{"formula": "gallium nitride (GaN)", "sg": "F-43m, No. 216", "case": "N vacancy at the intrinsic stacking fault on (111), charge state +1", "xc": "PBEsol on r²SCAN geometries", "remark": "not checked against measurements", "segregation energy (on the site nearest the fault plane, negative if bound, from the side of the polar fault on which the guest's energy is lower) [eV]": 0.134, "segregation energy (on the lowest site near the fault, negative if bound, from the side of the polar fault on which the guest's energy is lower) [eV]": 0.013}
{"formula": "aluminum antimonide (AlSb)", "sg": "F-43m, No. 216", "case": "Zn on Al's site at the intrinsic stacking fault on (111), charge state -1", "xc": "PBEsol on rescaled r²SCAN geometries (VASP)", "remark": "not checked against measurements; uncertain by about 0.005 eV from the potential step across the fault", "segregation energy (on the site nearest the fault plane, negative if bound, from the side of the polar fault on which the guest's energy is lower) [eV]": 0.020, "segregation energy (on the lowest site near the fault, negative if bound, from the side of the polar fault on which the guest's energy is lower) [eV]": 0.006}
{"formula": "Rh", "sg": "Fm-3m", "case": "Pb on Rh's site at the top of the slip by 1/6[11-2] on (111)", "xc": "RPBE on r²SCAN geometries", "remark": "not checked against measurements", "segregation energy (on the site nearest the fault plane, negative if bound) [eV]": -0.235}
{"formula": "InP", "sg": "F-43m", "case": "Zr on In's site at the intrinsic stacking fault on (111), charge +1", "xc": "PBEsol on rescaled r²SCAN geometries (VASP)", "remark": "not checked against measurements; uncertain by about 0.005 eV from the potential step across the fault", "segregation energy (on the site nearest the fault plane, negative if bound, from the side of the polar fault on which the guest's energy is lower) [eV]": -0.077}
{"formula": "Ta in place of one Si atom in the top plane of the Si-terminated IrSi(011) surface", "case": "axes b < a < c", "xc": "r²SCAN+rVV10 on rescaled rev-vdW-DF2 geometries", "remark": "the same calculation in rev-vdW-DF2 missed its lab check on pure metals; reference state: a whole plane shifted sideways, so it may depend on the slab's size", "segregation energy (from the like site 4.5 Å deep, negative if this site is favored) [eV]": 0.43}
{"formula": "silicon carbide (SiC)", "sg": "F-43m, No. 216", "case": "interstitial Na at the intrinsic stacking fault on (111), charge state +1", "xc": "PBEsol on rescaled r²SCAN geometries (VASP)", "remark": "not checked against measurements; uncertain by about 0.01 eV from the potential step across the fault", "segregation energy (on the lowest site in the fault, negative if bound, from the side of the polar fault on which the guest's energy is lower) [eV]": -1.249}
{"formula": "stepped Mo(321) slab with one Mn-for-Mo substitution in its topmost atomic plane", "xc": "BEEF-vdW on rescaled rev-vdW-DF2 geometries", "remark": "the same calculation in rev-vdW-DF2 missed its lab check on pure metals; reference state: its moment differs between functionals, so its structure may too", "segregation energy (from the like site 4.0 Å deep, negative if this site is favored) [eV]": -0.68}
{"formula": "copper (Cu)", "sg": "Fm-3m, No. 225", "case": "Li on Cu's site at the top of the slip by 1/6[11-2] on (111)", "xc": "r²SCAN", "remark": "not checked against measurements", "segregation energy (on the site nearest the fault plane, negative if bound) [eV]": -0.035, "change in the fault energy per 1% of sites (estimated for a dilute random solution) [mJ/m²]": -2.0}
{"formula": "Sb in place of one Ni atom 0.7 Å below the Si-terminated NiSi2(111) surface", "case": "Sb relaxes off the site", "xc": "r²SCAN+rVV10 on rescaled rev-vdW-DF2 geometries", "remark": "the same calculation in rev-vdW-DF2 missed its lab check on pure metals; reference state: metastable, as a structure with a displaced host atom lies lower", "segregation energy (from the like site 3.8 Å deep, negative if this site is favored) [eV]": -4.89}
{"formula": "BN", "sg": "F-43m", "case": "Sn on N's site at the intrinsic stacking fault on (111), charge -1", "xc": "PBEsol on r²SCAN geometries", "remark": "not checked against measurements", "segregation energy (on the site nearest the fault plane, negative if bound, from the side of the polar fault on which the guest's energy is lower) [eV]": -0.428}
{"formula": "niobium (Nb)", "sg": "Im-3m, No. 229", "case": "As on Nb's site at the top of the slip by 1/2[1-11] on (110)", "xc": "RPBE on r²SCAN geometries", "remark": "not checked against measurements", "segregation energy (on the site nearest the fault plane, negative if bound) [eV]": -0.285}
{"formula": "germanium (Ge)", "sg": "Fd-3m, No. 227", "case": "interstitial Li at the intrinsic stacking fault on (111), charge state +1", "xc": "HSE06 on r²SCAN geometries (VASP)", "remark": "not checked against measurements; the reference site may not be converged", "segregation energy (on the lowest site in the fault, negative if bound) [eV]": -0.100}
{"formula": "platinum (Pt)", "sg": "Fm-3m, No. 225", "case": "Rh on Pt's site at the top of the slip by 1/6[11-2] on (111)", "xc": "PBEsol on r²SCAN geometries", "remark": "not checked against measurements", "segregation energy (on the site nearest the fault plane, negative if bound) [eV]": 0.027, "segregation energy (on the lowest site near the fault, negative if bound) [eV]": -0.018}
{"formula": "gallium antimonide (GaSb)", "sg": "F-43m, No. 216", "case": "Mg on Ga's site at the coherent twin boundary on (111), rotation-type twin, total supercell charge -1", "xc": "PBEsol on r²SCAN geometries", "remark": "not checked against measurements", "segregation energy (on the site nearest the fault plane, negative if bound, from the side of the polar fault on which the guest's energy is lower) [eV]": -0.010}
{"formula": "gold (Au)", "sg": "Fm-3m, No. 225", "case": "Ni on Au's site at the top of the slip by 1/6[11-2] on (111)", "xc": "RPBE on r²SCAN geometries", "remark": "not checked against measurements", "segregation energy (on the site nearest the fault plane, negative if bound) [eV]": 0.073, "segregation energy (on the lowest site near the fault, negative if bound) [eV]": 0.004}
{"formula": "aluminum arsenide (AlAs)", "sg": "F-43m, No. 216", "case": "C on Al's site at the antiphase boundary on (110), laterally displaced from the ideal structure, net charge +1 e (e > 0)", "xc": "HSE06 on r²SCAN geometries", "remark": "not checked against measurements; the reference site may not be converged", "segregation energy (on the site nearest the fault plane, negative if bound) [eV]": -1.574}